{"formula": "triclinic PdSe2Br6", "sg": "P-1", "case": "P = 2 GPa", "xc": "rVV10", "calculated direct band gap [eV]": 0.961}
{"formula": "trigonal SrGeSeO6", "sg": "P312", "xc": "LDA", "calculated direct band gap [eV]": 2.986}
{"formula": "Ruddlesden-Popper K3Zn2F7", "case": "+0.8% biaxial strain parallel to (100)", "xc": "HSE06", "calculated direct band gap [eV]": 7.912}
{"formula": "rhombohedral MgIn2SnO6", "sg": "R3", "case": "uniaxial [1-100] strain of +1%, laterally clamped", "xc": "HSE06", "calculated direct band gap [eV]": 3.437}
{"formula": "Pb5STe4", "sg": "R3m", "xc": "r2SCAN", "calculated direct band gap [eV]": 1.181}
{"formula": "tetragonal Al5P2AsN2", "sg": "I-4m2", "case": "P = 1.5 GPa", "xc": "vdW-DF3-opt1", "calculated direct band gap [eV]": 1.767}
{"formula": "monoclinic Cs2KRbAu2P2", "sg": "Pm", "case": "P = 2 GPa", "xc": "r2SCAN", "calculated direct band gap [eV]": 1.028}
{"formula": "trigonal MgZn5Te6", "sg": "P3m1", "xc": "GW (G₀W₀@HSE06)", "calculated direct band gap [eV]": 2.745}
{"formula": "rhombohedral CaZn3SeTe3", "sg": "R3m", "xc": "LDA", "calculated direct band gap [eV]": 1.368}
{"formula": "CsRbLi2Zn2O4", "sg": "C222", "case": "-1% uniaxial strain along [001]", "xc": "HSE06", "calculated direct band gap [eV]": 4.124}
{"formula": "tetragonal Ag2HgSiS4", "sg": "I-42m", "xc": "HISS", "calculated direct band gap [eV]": 2.164}
{"formula": "tetragonal In2AlBN4", "sg": "I-4", "case": "uniaxial [110] strain of +2%", "xc": "PBEsol+D3(BJ)", "calculated direct band gap [eV]": 1.579}
{"formula": "hexagonal CuCNO", "sg": "P63mc", "xc": "M08-HX", "calculated direct band gap [eV]": 6.485}
{"formula": "ScPO4", "sg": "P21/c", "xc": "evGW0@r2SCAN", "calculated direct band gap [eV]": 5.968}
{"formula": "orthorhombic ZnTiO3", "sg": "Pnma", "case": "at the lattice parameters of ZnZrO3", "lab value": "unstrained ZnTiO3 (R-3): band gap 3.1 eV", "xc": "HSE06", "remark": "doubtful: a control may not isolate what it is meant to, or may not be quite as described", "calculated direct band gap [eV]": 3.636}
{"formula": "rhombohedral ZnO", "sg": "R3m", "case": "uniaxial [0001] strain of +1.5%", "lab value": "unstrained ZnO (P63mc): band gap 3.2 eV (300 K)", "xc": "TASK", "calculated direct band gap [eV]": 2.033}